{"formula": "Zr2MoSi2", "sg": "P4/mbm", "xc": "MS2", "DOS near EF (about ±0.2 eV) [states/eV per atom]": 0.355}
{"formula": "ordered Cs₀.₅K₀.₅CaSb", "sg": "P4mm, no. 99", "xc": "WC", "remark": "doubtful", "directionally averaged hole effective mass (harmonic mean) [m0]": 0.981}
{"formula": "Co8 Ni1 Rh2", "sg": "C2/m, no. 12", "xc": "PET-OMat-S (machine-learned potential)", "lowest optical phonon frequency at Γ (imaginary shown as negative) [cm⁻¹]": 124.8}
{"formula": "Ruddlesden–Popper Sr₃V₂O₇", "case": "at a pressure of 3 GPa", "xc": "r2SCAN meta-GGA", "calculated band-gap energy [eV]": 0.00}
{"formula": "As1 In4 N2 P1", "sg": "Amm2, no. 38", "xc": "GGA-PBEsol", "E_f [eV atom⁻¹]": 0.04}
{"formula": "Cr1 Cu2 Ga1 O4", "sg": "P-3m1, no. 164", "case": "spin-parallel state", "xc": "r2SCANh", "largest on-site spin moment [μ_B]": 2.903}
{"formula": "CoNiAl12", "sg": "P-1", "case": "+2.4% uniaxial strain along [001]", "xc": "GGA-PBEsol", "DOS near EF (about ±0.4 eV) [states/eV per atom]": 0.400, "E(ε) − E(0) [meV atom⁻¹]": 1.197, "tension-positive uniaxial stress [GPa]": 1.081}
{"formula": "ordered WAl₀.₅In₀.₅Se₄", "sg": "Cm, no. 8", "xc": "r2SCAN meta-GGA", "theoretical density [g/cm3]": 6.889, "average nearest-neighbor distance [angstrom]": 2.485, "a [angstrom]": 11.64, "unit cell dimension b [angstrom]": 7.225, "unit cell dimension c [angstrom]": 6.608, "lattice parameter β (conventional cell) [°]": 98.11}